Calculated properties

Crystal	Space group	Method	Electron density of states mass [m_e]	Effective density of conduction states at 300 K [per cm³]	Distance to the next conduction band [eV]	Hole mass [m_e]	Hole density of states mass [m_e]	Effective density of valence states at 300 K [per cm³]
CsTlO₂	No. 166	r2SCAN	0.33	4.8e+18	3.41	2.1	11	8.8e+20